{"compound": "Rb2LiDyBr6", "space_group": "Fm-3m, #225", "system": "p-type conduction", "method": "r2SCAN + SOC", "thermoelectric power at 900 K and a carrier density of 1e+18 cm⁻³ [μV K⁻¹]": 777, "thermoelectric power at 900 K and a carrier density of 1e+19 cm⁻³ [μV K⁻¹]": 579, "thermoelectric power at 900 K and a carrier density of 1e+20 cm⁻³ [μV K⁻¹]": 381, "thermoelectric power at 900 K and a carrier density of 1e+21 cm⁻³ [μV K⁻¹]": 186}
{"compound": "La3(TeO6)(BO3)", "space_group": "P6_3, #173", "system": "absolute temperature 600 K", "method": "DFT-r2SCAN", "lattice thermal conductivity κ_L [W/(m K)]": 1.5, "isotopically pure κ_ph [W/(m K)]": 1.6, "lattice thermal conductivity at a grain size of 100 nm [W/(m K)]": 1.3, "thermal diffusivity due to phonons [mm²/s]": 0.57, "C_V per unit volume [MJ/(m³ K)]": 2.68, "heat-capacity-weighted anharmonic phonon linewidth as a percentage of frequency": 4.3}
{"compound": "MnSeO3", "space_group": "P2_1/c, #14", "system": "absolute temperature 300 K", "method": "r2SCAN+U", "lattice thermal conductivity κ_L [W/(m K)]": 0.90, "isotopically pure κ_ph [W/(m K)]": 0.90, "lattice thermal conductivity at a grain size of 100 nm [W/(m K)]": 0.83, "thermal diffusivity due to phonons [mm²/s]": 0.42, "C_V per unit volume [MJ/(m³ K)]": 2.16, "heat-capacity-weighted anharmonic phonon linewidth as a percentage of frequency": 7.7}
{"compound": "Zn2GaPN4", "space_group": "I-4, #82", "system": "absolute temperature 300 K", "method": "DFT-r2SCAN", "cubic-to-harmonic force ratio in percent at classical thermal displacements": 13, "4ph percentage of the scattering rate of heat-carrying modes": 4, "coherence contribution to lattice thermal conductivity in percent": 0.00}
{"compound": "BiNiTaO6", "space_group": "P4_2nm, #102", "method": "r2SCAN+U and HSE06", "square of the largest thickness-shear coupling factor k [%]": 3.7, "max. e31,f (clamped film) [C/m2]": 0.96, "largest energy harvesting figure of merit e_31,f²/ε [GPa]": 4.5}
{"compound": "BaSi2P2", "space_group": "P4_2mc, #105", "method": "DFT-r2SCAN", "vibrational free energy F_vib at T = 50 K [meV/atom]": 46, "vibrational free energy F_vib at T = 100 K [meV/atom]": 43, "vibrational free energy F_vib at T = 200 K [meV/atom]": 29, "vibrational free energy F_vib at T = 298 K [meV/atom]": 5, "vibrational free energy F_vib at T = 600 K [meV/atom]": -108, "vibrational free energy F_vib at T = 1000 K [meV/atom]": -316}
{"compound": "AgCrO2", "space_group": "P2/c, #13", "system": "absolute temperature 300 K", "method": "r2SCAN+U", "frequency ω at which the normalized cumulative κ_L of 100 nm grains reaches 50% [cm-1]": 157, "frequency ω at which the normalized cumulative κ_L of 100 nm grains reaches 90% [cm-1]": 315}
{"compound": "Be2Sn2As3P", "space_group": "C2", "method": "HSE06 + SOC", "600 K intrinsic carrier concentration [cm⁻³]": 1.5e+14, "900 K intrinsic carrier concentration [cm⁻³]": 2.1e+16}
{"compound": "Sc2OSe2", "space_group": "C2/m, #12", "method": "DFT-r2SCAN", "remark": "without LO-TO splitting", "highest Γ-point phonon frequency [cm-1]": 647}
{"compound": "CaCrTeO6", "space_group": "P-31c, #163", "method": "DFT-r2SCAN", "atomic volume [Å^3/atom]": 12.5}
{"compound": "Ba6TeSe2S3", "space_group": "C2/m, #12", "method": "r2SCAN + SOC", "Seebeck coefficient α at 900 K without doping [μV K⁻¹]": -588}
{"compound": "Mg2MnO4", "space_group": "Cmmm, #65", "method": "r2SCAN+U", "energy above the hull (EAH) [meV/atom]": 9, "density ρ [g/cm³]": 3.86, "measured": "Mg2MnO4 (Fd-3m): density 3630 kg/m³, or 3.63 g/cm³"}